First-principles data

GaAu₂Mg₃Ca₂ in Cm, V_Mg[0] defect (next to 3 Au, 5 Ca and 4 Mg), periodic cell with 48 atoms by vdW-DF-cx -> near-Fermi-level density of states (DOS, window half-width ≈ 0.4 eV) 0.487 states/eV per atom
GaTi₂C MAX phase in P6₃/mmc, Si_Ga defect, sublattice concentration 1/8 by r2SCAN meta-GGA -> near-Fermi-level density of states (DOS, window half-width ≈ 0.4 eV) 0.342 states/eV per atom
ordered Fe₅Ga₀.₅Al₂.₅ in C2, V_Al[0] defect (next to 8 Fe and 2 Ga), periodic cell with 32 atoms by HSE06 hybrid DFT -> near-Fermi-level density of states (DOS, window half-width ≈ 0.4 eV) 0.355 states/eV per atom, spin polarization around the Fermi energy -35.87 %, M_tot per cell 51.67 Bohr magnetons, maximum local spin moment 2.955 Bohr magnetons
Heusler Co₂MnSi, Ta_Mn defect, sublattice concentration 1/8 by DFT (PBEsol) (remark: doubtful: the average over energy may be far from the value at the Fermi level itself, and can even change the other way) -> near-Fermi-level density of states (DOS, window half-width ≈ 0.4 eV) 0.459 states/eV per atom, spin polarization around the Fermi energy 12.16 %
Pd₇Fe in Fm3̄m, Fe_Pd[0] defect (next to 12 Pd), periodic cell with 32 atoms by r2SCAN+rVV10 -> near-Fermi-level density of states (DOS, window half-width ≈ 0.4 eV) 0.881 states/eV per atom, spin polarization around the Fermi energy -43.97 %, M_tot per cell 26.54 Bohr magnetons, maximum local spin moment 3.621 Bohr magnetons
RhYMg in Pnma by optB88-vdW -> near-Fermi-level density of states (DOS, window half-width ≈ 0.4 eV) 0.533 states/eV per atom
Fe₃RuTa₂ in P6₃/mmc, Ta_Ru[0] defect, periodic cell with 36 atoms by HSE06 hybrid DFT -> near-Fermi-level density of states (DOS, window half-width ≈ 0.4 eV) 0.533 states/eV per atom, spin polarization around the Fermi energy 26.73 %, maximum local spin moment 3.131 Bohr magnetons
Al₁₂Ga₃Zn in P4/mmm, Nᵢ[0] defect, periodic cell with 32 atoms by optPBE-vdW -> near-Fermi-level density of states (DOS, window half-width ≈ 0.4 eV) 0.377 states/eV per atom
BiInMg in Pnma, Bi_In[0] defect, periodic cell with 24 atoms by v2-sregTM -> near-Fermi-level density of states (DOS, window half-width ≈ 0.4 eV) 0.332 states/eV per atom
In₃Pt₂ in P3̄m1, Mn_Pt defect, sublattice concentration 1/12 by r2SCAN meta-GGA -> near-Fermi-level density of states (DOS, window half-width ≈ 0.4 eV) 0.268 states/eV per atom, spin polarization around the Fermi energy -10.05 %, M_tot per cell 3.731 Bohr magnetons, maximum local spin moment 3.990 Bohr magnetons
MoAs in P3m1, neutral Mo interstitial, 36-atom cell by HSE06 hybrid DFT -> near-Fermi-level density of states (DOS, window half-width ≈ 0.4 eV) 0.355 states/eV per atom
ordered NbMoS₁.₅Se₂.₅ in Cm by DFT-LDA -> near-Fermi-level density of states (DOS, window half-width ≈ 0.4 eV) 0.377 states/eV per atom
FeInF₃ in Pm3̄m, Pb_In defect, sublattice concentration 1/8 by r2SCAN-L (remark: doubtful: the cells may be in different spin or electronic states, so their differences needn't come from the stated change) -> near-Fermi-level density of states (DOS, window half-width ≈ 0.4 eV) 0.501 states/eV per atom
Hf2Se3Te in C2/m by r2SCAN+D3(BJ) -> near-Fermi-level density of states (DOS, window half-width ≈ 0.4 eV) 0.124 states/eV per atom
Ru₆NbTi₅ in Immm, Ti_Ru[0] defect (next to 1 Nb and 7 Ti), periodic cell with 24 atoms by HSE06 hybrid DFT -> near-Fermi-level density of states (DOS, window half-width ≈ 0.4 eV) 0.362 states/eV per atom
Cu₄Ag₅ in C2/m, Ni_Ag defect (site 2 of 3), sublattice concentration 1/20 by r2SCAN+rVV10 -> near-Fermi-level density of states (DOS, window half-width ≈ 0.4 eV) 0.317 states/eV per atom
PbO2 in Pnma, Ta substituting for Pb, 1 in 8 by DFT (PBEsol) -> near-Fermi-level density of states (DOS, window half-width ≈ 0.4 eV) 0.097 states/eV per atom
WAl4 in Cm by OFR2 -> near-Fermi-level density of states (DOS, window half-width ≈ 0.4 eV) 0.326 states/eV per atom
Cu₅Pt₅Ba₂ in Pmmm, V_Cu[0] defect (next to 4 Cu and 4 Pt), periodic cell with 24 atoms by vdW-DF3-opt2 -> near-Fermi-level density of states (DOS, window half-width ≈ 0.4 eV) 0.453 states/eV per atom
Al₄Ni₂PtRu in P4mm by vdW-DF-cx -> near-Fermi-level density of states (DOS, window half-width ≈ 0.4 eV) 0.396 states/eV per atom
ordered In₀.₅Ga₁.₅NAs in Cmm2 by DFT (PBEsol) -> near-Fermi-level density of states (DOS, window half-width ≈ 0.4 eV) 0.152 states/eV per atom
NbTi₄HfN₆ in Pm by r2SCAN+SOC -> near-Fermi-level density of states (DOS, window half-width ≈ 0.4 eV) 0.394 states/eV per atom
SnPd₂Y in P6₃/mmc, Sn_Pd[0] defect, periodic cell with 32 atoms by r2SCAN+SOC -> near-Fermi-level density of states (DOS, window half-width ≈ 0.4 eV) 0.458 states/eV per atom
ordered InP₀.₈₇₅As₀.₁₂₅ in Pmmm, As_In[0] defect (site 3 of 4), periodic cell with 32 atoms by r2SCAN meta-GGA -> near-Fermi-level density of states (DOS, window half-width ≈ 0.4 eV) 0.402 states/eV per atom
W₃Ta₂S₉Se in R3m, V_S[0] defect (site 7 of 9), periodic cell with 45 atoms by r2SCAN meta-GGA -> near-Fermi-level density of states (DOS, window half-width ≈ 0.4 eV) 0.233 states/eV per atom
BiPd₆Ta in P4/mmm, Cd_Pd defect (next to 8 Pd and 4 Ta), sublattice concentration 1/24 by r2SCAN+SOC -> near-Fermi-level density of states (DOS, window half-width ≈ 0.4 eV) 0.559 states/eV per atom
ordered HfS₀.₅Se₁.₂₅Te₀.₂₅ in P3m1, V_S[0] defect (site 1 of 2), periodic cell with 48 atoms by r2SCAN+D3(BJ) -> near-Fermi-level density of states (DOS, window half-width ≈ 0.4 eV) 0.223 states/eV per atom
ZrScBa₂O₆ in Fm3̄m, Hf_Zr defect, sublattice concentration 1/4 by DFT-LDA -> near-Fermi-level density of states (DOS, window half-width ≈ 0.4 eV) 0.719 states/eV per atom
Sn₂AuCo in P3̄m1, Ru_Co defect, sublattice concentration 1/9 by r2SCAN meta-GGA -> near-Fermi-level density of states (DOS, window half-width ≈ 0.4 eV) 0.553 states/eV per atom
Cr3Si-type RhNb₃ by HSE03 -> near-Fermi-level density of states (DOS, window half-width ≈ 0.4 eV) 0.634 states/eV per atom
VNb₂HfC₄ in I4/mmm, Nb_Hf[0] defect, periodic cell with 32 atoms by DFT-LDA -> near-Fermi-level density of states (DOS, window half-width ≈ 0.4 eV) 0.443 states/eV per atom
ZnCu₃Ca₂ in Fmmm by r2SCAN meta-GGA -> near-Fermi-level density of states (DOS, window half-width ≈ 0.4 eV) 0.432 states/eV per atom